orthorhombic YAlO<sub>3</sub>, (110) surface plane, outermost layer O, subsurface a half layer of O and Y, from the bulk band edges by HSE06 -> electron affinity 0.36 eV
La<sub>5</sub>Nb<sub>2</sub>O<sub>12</sub> [C2/m], (100) surface plane, outermost layer 2 La, subsurface 4 O, from the bulk band edges by HSE06 (remark: The ionisation energy lies outside the usual range, so it may be wrong) -> electron affinity 0.21 eV
ZnBe<sub>3</sub>O<sub>4</sub> [I-42m], (103) surface plane, outermost layer a half layer of Zn, subsurface O, from the bulk band edges by r2SCAN -> electron affinity 1.36 eV
BaAg<sub>2</sub>GeS<sub>4</sub> [I-42m], (100) surface plane, outermost layer 2 S, subsurface BaAg<sub>2</sub>Ge, from the bulk band edges by r2SCAN -> electron affinity 4.08 eV
LiBH<sub>4</sub>·H<sub>2</sub>O [P2<sub>1</sub>/c], (100) surface plane, outermost layer H, subsurface H and H, from the bulk band edges by r2SCAN+rVV10 -> electron affinity 0.49 eV
BaLuCuFeO<sub>5</sub> [P4mm], (103) surface plane, outermost layer O, subsurface Cu, a half layer of O and LuO, from the bulk band edges by r2SCAN+U -> electron affinity 4.33 eV
ZnGa2VO6 [C2/c], (110) surface, ending in O over O and V, from the bulk band edges by r2SCAN+U -> electron affinity 5.00 eV
Ca<sub>2</sub>MnHfO<sub>6</sub> [P2<sub>1</sub>/c], (001) surface plane, outermost layer Ca<sub>2</sub>O<sub>2</sub>, subsurface 2 O, from the bulk band edges by r2SCAN+U -> electron affinity 2.12 eV
MgZnS2 [Pna21], (110) surface, ending in ZnS over ZnS, from the bulk band edges by HSE06 -> electron affinity 3.21 eV
CaZnSbF [P4/nmm], (100) surface plane, outermost layer CaZnSbF, subsurface CaZnSbF, from the bulk band edges by HSE06 -> electron affinity 2.81 eV
BaBiBS4 [C2/m], (20-1) surface, ending in Ba over S, from the bulk band edges by HSE06 -> electron affinity 2.70 eV
Y<sub>5</sub>Ru<sub>2</sub>O<sub>12</sub> [C2/m], (100) surface plane, outermost layer Y, subsurface Y and 2 O, from the bulk band edges by r2SCAN -> electron affinity 2.29 eV